Calculated properties

* α-cristobalite SiO<sub>2</sub>(101) surface with 4.9 single silanol groups per nm², surface O atom (bonded to H and Si, and to Hf of the adsorbate; 0.1 Å above the adsorbate-free surface's top heavy atom) beside the adsorbed product of the step O-H* + Hf(NEtMe)4 → O-Hf(NEtMe)3* + HNEtMe, coverage 0.61 per nm²: HSE06 ΔSCF on r2SCAN+rVV10 geometries (remark: its lab check passed, but had no case like this; the product may have lower forms) O 1s BE (vs. E<sub>vac</sub> of the adsorbate-free surface, one-point calibration to experiment) 538.92 eV, O 1s relative binding energy (substrate line set to zero) 0.97 eV
* a-InGaZnO<sub>4</sub> functionalized with OH at 6.9 groups/nm², surface O atom (bonded to Ga, and to Mo of the adsorbate; 0.5 Å below the adsorbate-free surface's top heavy atom; one of 2 alike) beside the adsorbed product of the step O-H* + O-MoO2Cl* → (O)2MoO2* + HCl (earlier: MoO2Cl2 binds at O-H and loses Cl as HCl), coverage 0.86 per nm²: PBEsol ΔSCF on r2SCAN+rVV10 geometries (remark: its lab check passed, but had no case like this; one small patch, and a learned potential made the glass; the surface is metastable, as it has a lower form; the product may have lower forms) O 1s BE (vs. E<sub>vac</sub> of the adsorbate-free surface, one-point calibration to experiment) 535.84 eV, O 1s relative binding energy (substrate line set to zero) 1.19 eV
* hydroxylated monoclinic HfO<sub>2</sub>(-111) surface (2.3 terminal OH/nm², 2.3 bridging OH/nm²), surface O atom (bonded to Hf, and to Hf of the adsorbate; level with the adsorbate-free surface's top heavy atom) beside the adsorbed product of the step O-H* + O-Hf(NEtMe)3* → (O)2Hf(NEtMe)2* + HNEtMe (earlier: Hf(NEtMe)4 binds at O-H and loses NEtMe as HNEtMe), coverage 0.76 per nm²: PBEsol ΔSCF on r2SCAN+rVV10 geometries (remark: its lab check passed, but had no case like this; the product may have lower forms) O 1s BE (vs. E<sub>vac</sub> of the adsorbate-free surface, one-point calibration to experiment) 534.76 eV, O 1s relative binding energy (substrate line set to zero) -0.59 eV
* bare (111)-oriented iridium surface, O atom (bonded to Ru) of intact adsorbed RuO4, coverage 0.98 per nm²: r2SCAN ΔSCF on r2SCAN+rVV10 geometries (remark: its lab check passed, but had no case like this; at best metastable, as a reacted form is lower) O 1s XPS peak position on a Fermi-referenced binding-energy scale calibrated with one measured line 529.11 eV